[ωB97X-D3(BJ)] O-atom transfer Ru(C6H6)(g) + N2O(g) → RuO(C6H6)(g) + N2(g): N–O interatomic distance for the bond undergoing reaction in the second reactant = 1.18 Å, N–O Mayer bond order in the second reactant (reacting bond) = 1.74, Hirshfeld partial charge on N at the reaction site of the second reactant = 0.22 e